{"formula": "C2SiTi", "sg": "P3m1, No. 156", "xc": "LDA", "remark": "doubtful: it includes the strain energy of another functional's geometry", "formation energy per atom [eV/atom]": -0.12}
{"formula": "BiLi2NbO6", "sg": "Amm2, No. 38", "xc": "B3LYP", "computed electronic band gap [eV]": 2.09}
{"formula": "Li2W2O7", "sg": "P-1", "case": "-2% biaxial strain in the (001) plane", "xc": "PBEsol", "energy relative to the unstrained structure [meV/atom]": 4.190, "mean biaxial stress (tension positive) [GPa]": -2.319}
{"formula": "AlGa2P3", "sg": "I-4m2, No. 119", "xc": "PBEsol", "lattice parameter a [angstrom]": 3.854, "lattice constant c [angstrom]": 16.33, "volumetric mass density [g/cm³]": 3.550, "⟨dNN⟩ [angstrom]": 2.358, "smallest first-neighbour distance of gallium [angstrom]": 2.356, "first-shell Ga bond distance (max.) [angstrom]": 2.359}